DFT results

* bixbyite In2O3, gallium atom occupying an indium lattice site (GaIn), charge +1, spin 1/2, on the In site with 6 O at a mean 2.18 Å, about C1 symmetry, nucleus: In with 6 O at 2.11 to 2.34 Å, 2.34 Å from the atom with the most spin: r²SCAN on HSE06 geometries (remark: the isotropic part lacks core polarization) Fermi contact hyperfine parameter a of ¹¹⁵In -38.8 MHz, ¹¹⁵In anisotropic HF coupling A_aniso (A∥ = A_iso + 2A_aniso) -1.98 MHz
* InGaZnO4 (P2/m), complex formed by hydrogen in an interstitial position and an indium vacancy (H_i–V_In), Ga and Zn ordered in rows, charge -1, spin 1/2, on the In site with 6 O at a mean 2.19 Å, about Cs symmetry, nucleus: In with 6 O at 2.12 to 2.27 Å, 3.99 Å from the atom with the most spin, mean of 2 alike: HSE06 (remark: the isotropic part lacks core polarization) Fermi contact hyperfine parameter a of ¹¹⁵In -3.30 MHz, ¹¹⁵In anisotropic HF coupling A_aniso (A∥ = A_iso + 2A_aniso) 0.25 MHz